Simulation summary

| formula | symmetry | functional | mean interband ε2 from 800 to 2500 nm |
|---|---|---|---|
| Ti8C3N2 | C2/m | DFT (r2SCAN) | 31 |
| EuMgGa3 | I-4m2 | DFT (r2SCAN) | 34 |
| intermetallic ScNiRhAu | Pmmm, no. 47 | DFT (r2SCAN) | 23 |
| strontium copper arsenide (SrCu3As2) | C2/m, no. 12 | DFT (r2SCAN) | 14 |
| CSTe2Y4 | P2/m, no. 10 | DFT (r2SCAN) | 9.6 |
| intermetallic RuIr2 | P-3m1, no. 164 | DFT (r2SCAN) | 66 |
| intermetallic V3Cr2Ga | P4/mmm, no. 123 | DFT (r2SCAN) | 30 |
| intermetallic Dy2Pd2Pb | P4/mbm, no. 127 | DFT (r2SCAN) | 35 |
| intermetallic Zr4Co3In16 | P4/mmm, no. 123 | DFT (r2SCAN) | 37 |
| intermetallic Sc2MgSn2 | P4/mbm, no. 127 | DFT (r2SCAN) | 25 |
| Sc2Pd3Ag4 | C2/m | DFT (r2SCAN) | 26 |
| intermetallic NiPd2Au | R-3m, no. 166 | DFT (r2SCAN) | 38 |
| La2Ir2Ga | C2/c | DFT (r2SCAN) | 39 |
| Ti2MnNiPd2Al2 | P-4m2 | DFT (r2SCAN) | 23 |
| intermetallic V2MoPt | P4/mmm, no. 123 | DFT (r2SCAN) | 45 |
| platinum hafnium germanide (Pt2HfGe) | Cmcm, no. 63 | DFT (r2SCAN) | 14 |